| Crystal | Symmetry | Case | Functional | E$_{vac}$ − E$_F$ [eV] |
|---|---|---|---|---|
| Ca$_4$NSb$_2$ | I4/mmm | (100) facet, 9.5 Å film | r²SCAN+SOC | 4.00 |
| Al2Cu | P21/m | (010) surface, 9.7 Å film | DFT-LDA | 4.47 |